DFT results

At the PBEsol ΔSCF on r²SCAN+rVV10 geometries level, a surface Ga atom (bonded to 3 O, and to O of the adsorbate; 0.1 Å below the adsorbate-free surface's top heavy atom) beside intact adsorbed EtOH on beta-Ga₂O₃ (010) (clean surface) (coverage 0.73 per nm²) (remark: its lab check passed, but had no case like this; the surface is metastable, as it has a lower form) shows a core-level Ga 2p3/2 binding-energy shift (relative to the substrate's own line) of -0.10 eV.